DFT results

O6Ta2V (C2/m), (010) face, 3.7 Å thick / r2SCAN+rVV10 / largest spin moment on one atom 2.207 μB
TiTaCu (P4/nmm), (100) surface, 6.4 Å film / r²SCAN / density of states within about 0.2 eV of the Fermi level 0.935 states/eV per atom
Ba3Ca, (110) surface slab, approximately 14 Å thick / PBEsol / density of states within about 0.2 eV of the Fermi level 1.531 states/eV per atom
CaCu4Zn4 (I4/m), (101) surface, 7.6 Å film / r2SCAN+D3(BJ) / work function 4.06 eV
S2Se2Ti5 (C2/m) / LAK (remark: doubtful: it includes the strain energy of another functional's geometry) / energy of mixing from Ti5Se4 and Ti5S4 in the I4/m structure -3.955 meV/atom
MgIn8, (001) film, about 10 Å thick, with Ga for the outermost In / PBEsol (remark: doubtful) / density of states within about 0.2 eV of the Fermi level 0.290 states/eV per atom
Ag2Cu (Fmmm), (110) face, 7.6 Å thick / BEEF-vdW / density of states within about 0.2 eV of the Fermi level 0.293 states/eV per atom
In9MgY2 (P4/mmm), neutral Y-on-In antisite defect (YIn) (site 1 of 4), 24-atom supercell / r2SCAN+SOC / density of states within about 0.4 eV of the Fermi level 0.463 states/eV per atom
Ag2CuS4Sn (I-4), Al substituting for Sn (AlSn), 1-in-4 replacement / BEEF-vdW / density of states within about 0.4 eV of the Fermi level 0.642 states/eV per atom
A15 AlMo3 (Pm-3n) / MS-PBEl / density of states within about 0.4 eV of the Fermi level 0.437 states/eV per atom
tungsten telluride, two-dimensional crystal / HSE06 / electron affinity 3.57 eV
Al6Ru (Cmcm), Ge substituting for Ru (GeRu), 1-in-4 replacement / HSE06 / density of states within about 0.4 eV of the Fermi level 0.310 states/eV per atom
GeMoSi3W (Cmcm), (010) face, 4.0 Å thick / HSE06 / work function 4.62 eV
cubic cerium dioxide, K substituting for Ce (KCe), 1-in-8 replacement / SevenNet-0 (machine-learned potential) / substitution energy 11.57 eV
NTi2Zn MAX phase, F substituting for N (FN), 1-in-8 replacement / r²SCAN / lattice constant a 3.003 Å / lattice constant c 13.39 Å / mean distance from the doped site to its 6 nearest neighbours 2.211 Å / change in volume per atom 0.544 %
Ba2CuNi (R3m), (11-20) face, 4.3 Å thick / SOGGA (remark: doubtful: it includes the strain energy of another functional's geometry) / surface energy 0.59 J/m2